DFT results

crystal  system  method  result
transition state of the gas-phase protolysis Mo((CH3)3CN)2Cl2 + HCOOH → Mo((CH3)3CN)2(HCOO)Cl + HCl  singlet reaction channel  ωB97X-D3(BJ)  length of the developing hydrogen–chlorine bond 1.36 angstrom; MBO(H···Cl) for the bond being formed 0.78
gas-phase silyl-transfer TS leading from the reactants RhCl(PF₃)₂ and SiHCl₃ to the products Rh(SiCl₃)(PF₃)₂ and HCl  step 2 of 2 on the singlet surface  ωB97X-D3(BJ)  H–Cl separation for the bond created by the reaction 1.61 angstrom; MBO of the H–Cl bond that forms in the reaction 0.43
encounter complex in the gas-phase protolytic reaction of VCl₄ with H₂O₂ yielding V(OOH)Cl₃ and HCl  multiplicity: doublet  ωB97X-D3(BJ)  H–Cl separation for the bond created by the reaction 2.28 angstrom; MBO of the H–Cl bond that forms in the reaction 0.08
the transition state of the gas-phase silylation RhCl3 + SiHCl3 → Rh(SiCl3)Cl2 + HCl  singlet path  ωB97X-D3(BJ)  length of the developing hydrogen–chlorine bond 1.84 angstrom; MBO(H···Cl) for the bond being formed 0.25
the reactant complex of the gas-phase protolysis SnCl2 + CH3SH → Sn(CH3S)Cl + HCl  singlet  ωB97X-D3(BJ)  H–Cl separation for the bond created by the reaction 3.24 angstrom; MBO of the H–Cl bond that forms in the reaction 0.00
SnCl₂ + PH₃ → Sn(PH₂)Cl + HCl TS (protolysis, gas phase)  singlet reaction channel  ωB97X-D3(BJ)  length of the developing hydrogen–chlorine bond 1.47 angstrom; MBO(H···Cl) for the bond being formed 0.58
the gas-phase protolysis RuH2Cl2 + H2 → RuH3Cl + HCl  -  ωB97X-D3(BJ)  H–Cl internuclear separation for the new bond in the second-listed product 1.28 angstrom; MBO(H–Cl) for the new bond in the second product 0.99
InCl₃ + PH₃ → In(PH₂)Cl₂ + HCl TS (protolysis, gas phase)  singlet reaction channel  ωB97X-D3(BJ)  length of the developing hydrogen–chlorine bond 1.53 angstrom; MBO(H···Cl) for the bond being formed 0.51
MoCl₄F + HF → MoCl₃F₂ + HCl TS (protolysis, gas phase)  along the doublet reaction coordinate  ωB97X-D3(BJ)  length of the developing hydrogen–chlorine bond 1.47 angstrom; MBO(H···Cl) for the bond being formed 0.60
the product complex of the gas-phase protolysis ScCp2Cl + HI → ScCp2I + HCl  singlet  ωB97X-D3(BJ)  H–Cl separation for the bond created by the reaction 1.34 angstrom; MBO of the H–Cl bond that forms in the reaction 0.79
Rh(OH)₂Cl + H₂O → Rh(OH)₃ + HCl TS (protolysis, gas phase)  singlet reaction channel  ωB97X-D3(BJ)  length of the developing hydrogen–chlorine bond 1.41 angstrom; MBO(H···Cl) for the bond being formed 0.71